According to MACE-MPA-0 (machine-learned potential), LaScNiP2 (10-10) in P6_3mc, no. 186 (10.4 Å film) has a surface energy γ of 1.63 J/m2.
At the DFT-PBEsol level, the (100) surface of Ni3Ge in I4/mmm (7.2 Å film) shows a surface energy γ of 2.15 J/m2.
At the DFT-r2SCAN level, Na2HgSe2 (110) in I4/mmm, no. 139 (9.0 Å film) shows a surface energy γ of 0.17 J/m2.
At the DFT-HSE06 level, Ba4GeBr4 (010) in C2/m, no. 12 (9.5 Å film) shows a surface energy γ of 0.37 J/m2.
At the DFT-r2SCAN level, FrGaSSe (100) in P-1, no. 2 (16.6 Å film) shows a surface energy γ of 0.37 J/m2.
According to MACE-MPA-0 (machine-learned potential), the (100) surface of CuTa2O6 in P-1 (3.6 Å film) (remark: not the ground state) has a surface energy γ of 0.57 J/m2.
According to SevenNet-l3i5 (machine-learned potential), Zr8N3O2 (110) in C2/m, no. 12 (11.0 Å film) has a surface energy γ of 0.65 J/m2.
According to DFT-PBEsol, rhombohedral KO3I (11-20) in R3m, no. 160 (9.2 Å film) has a surface energy γ of 0.23 J/m2.
According to DFT-r2SCAN, the (10-10) surface of SrPt2CuSi2 in P-3m1 (14.4 Å film) has a surface energy γ of 1.64 J/m2.
At the DFT-PBEsol level, BaPd2Ga (10-10) in P6_3/mmc, no. 194 (11.4 Å film) shows a surface energy γ of 1.20 J/m2.
At the DFT-r2SCAN level, IrRhGe4 (010) in I4_1/amd, no. 141 (8.3 Å film) shows a surface energy γ of 1.10 J/m2.
According to PET-MAD-S 1.6 (machine-learned potential), the (101) surface of TiRu5Si4 in P4/mmm (5.8 Å film) has a surface energy γ of 2.69 J/m2.